Within LAK with a full core hole on r²SCAN geometries, an O atom (neighbours Ga at 1.80 Å (which has 4 O), Zn at 1.93 Å (4 O), In at 2.21 Å (6 O)) in a-InGaZnO₄ (cooling rate 3 K/ps) (no defects, quench no. 2, restructured to lower energy, spectral broadening 1 eV, energy calibration based on the experimental peak position of ZnO) (remark: not checked against measurements; a learned potential made the glass) is found to have an oxygen K-edge photoabsorption cross section at peak 1 of 3 of 1.06 Mb, a peak absorption cross section at the oxygen K edge (2nd peak out of 3) of 0.70 Mb and an O K-edge XANES peak cross-section (peak 3 of 3) of 0.44 Mb.